Simulation summary

compound & system & functional & remark & reaction energy (from the separated reactants to the product) [eV] \\
\hline
Si(100) 2×1 with both atoms of every dimer bearing one H & etch step H(g) → H (on the site's own Si), with the surface's Ge-Si parted (the first reaction of H• near the Si-Si back bond of (*Ge)(*Si)(*SiH)SiH; Ge in place of one of the site's Si neighbours), simulation cell with a 1.18 nm² cross-section parallel to the surface & r2SCAN+rVV10 & not checked against measurements & -1.13 \\